Simulation summary

compound & symmetry & case & method & remark & defect formation energy [eV] & lab value \\
\hline
HfZrSi2O8 & I-4m2 & neutral Si vacancy (site 2 of 2), 36-atom cell, from the pure elements & PBE+rVV10L & doubtful: it includes the strain energy of another functional's geometry & 14.87 & - \\
ThFe2CSi & Cmcm & neutral Th vacancy, 30-atom cell, from the pure elements & DFT-PBEsol & - & 5.44 & - \\
InAlO3 & R32 & neutral Al-on-In antisite, 40-atom cell, from the pure elements & DFT (r2SCAN) & doubtful: it includes the strain energy of another functional's geometry & -3.09 & - \\
ordered Sn0.2Si0.8C & P3m1 & neutral vacancy on the silicon sublattice (V_Si) (site 3 of 4), 30-atom supercell, elemental reference states & LAK & doubtful: it includes the strain energy of another functional's geometry & 7.28 & - \\
In3Al3P2Sb4 & P3m1 & neutral vacancy on the indium sublattice (V_In) (next to 4 Sb), 36-atom supercell, elemental reference states & SevenNet-l3i5 (machine-learned potential) & - & 0.60 & - \\
Nb & Im-3m & neutral Nb vacancy, 32-atom cell, from the pure elements & PET-MAD-S 1.6 (machine-learned potential) & - & 2.63 & Nb (bcc, Im-3m): vacancy formation energy 2.65 eV \\
ScIn2AlO6 & R3 & neutral vacancy on the indium sublattice (V_In) (site 1 of 2), 40-atom supercell, elemental reference states & DFT-PBEsol & - & 8.25 & - \\
In3GaSe3S & P3m1 & neutral S-on-Se antisite (site 3 of 3), 32-atom cell, from the pure elements & r2SCAN+D3(BJ)-ATM & doubtful: it includes the strain energy of another functional's geometry & -0.23 & - \\
SnBiSbSe4 & R3m & neutral Se-on-Bi antisite, 28-atom cell, from the pure elements & DFT-PBE & doubtful: it includes the strain energy of another functional's geometry & 1.46 & - \\
CuGaSSe & I212121 & neutral antisite gallium on the sulfur sublattice (Ga_S), 32-atom supercell, elemental reference states & DFT-PBE & doubtful: it includes the strain energy of another functional's geometry & 2.51 & - \\
ordered YTe0.5Se0.5 & R-3m & neutral vacancy on the tellurium sublattice (V_Te), 28-atom supercell, elemental reference states & TPSS & doubtful: it includes the strain energy of another functional's geometry & 3.38 & - \\
SnGe3Si8 & P3m1 & neutral lithium in an interstitial position (Li_i), 36-atom supercell, elemental reference states & MACE-MPA-0 (machine-learned potential) & - & 0.03 & - \\
LaScNb2O8 & I-4 & neutral oxygen self-interstitial (O_i), 24-atom supercell, elemental reference states & SevenNet-0+D3(BJ) (machine-learned potential) & - & 2.39 & - \\
NaLiNb2O6 & R3 & neutral lithium self-interstitial (Li_i), 40-atom supercell, elemental reference states & BLYP & doubtful: it includes the strain energy of another functional's geometry & -0.66 & - \\
In3Ga2AlN6 & Cm & neutral antisite gallium on the indium sublattice (Ga_In) (site 1 of 3), 36-atom supercell, elemental reference states & SevenNet-l3i5 (machine-learned potential) & - & -1.26 & - \\
TiSnS3Se & P3m1 & neutral antisite sulfur on the tin sublattice (S_Sn), 24-atom supercell, elemental reference states & DFT (LDA) & - & 2.27 & - \\